Computed values

gaseous Si(OH)2(OEt)2, name: diethoxydihydroxysilane | B2GP-PLYP-D3(BJ)//ωB97X-D3(BJ) (remark: not checked against measurements) | vertical ionization potential: 10.31 eV | adiabatic ionization potential: 9.62 eV